Computed values

## ordered GeTe0.25Se1.75 (P3m1)
PBEsol results
bulk modulus B: 29 GPa

## MoTa2VC3 (R3m)
r2SCAN results
E_f: -0.51 eV atom⁻¹

## HfMo2SiC4 (P3m1)
SevenNet-l3i5 (machine-learned potential) results
remark: doubtful: it relaxed to a cell whose proportions differ from the given one's by over 8%
shear modulus (VRH average): 47.44 GPa
polycrystalline Young's modulus (Hill): 131.3 GPa
elastic constant C11: 293.4 GPa
elastic constant C12: 231.1 GPa
elastic constant C13: 94.08 GPa
elastic constant C33: 291.8 GPa

## LaYPd2 (Amm2)
SevenNet-0 (machine-learned potential) results
remark: without LO-TO splitting
ω_max(Γ): 119 cm⁻¹